Calculated properties

WC run on rock salt BaTe (Fm3̄m, cubic) finished: computed band gap E_g = 1.38 eV
PET-OMAD-S (machine-learned potential) run on orthorhombic Sc₂S₂Te (Immm, orthorhombic) finished: bulk modulus = 50 GPa